{"compound": "fluorinated β-Ga2O3(010), with 11.6 F per nm²", "system": "top Ga atom (originally bonded to 3 F and 2 O) carrying 2 tfac (the surface has 2 F fewer; tfac = trifluoroacetylacetonate), 1.37 nm² cell", "method": "r²SCAN+rVV10", "remark": "a state may be metastable; the surface is metastable, as it has a lower form", "Bader charge of the Ga atom [e]": 2.10, "total Bader charge of the ligands [e]": -1.25, "outward displacement of the Ga atom [Å]": 0.13, "length of the Ga atom's shortest bond to the surface [Å]": 1.87, "number of the Ga atom's remaining bonds to the surface": 3}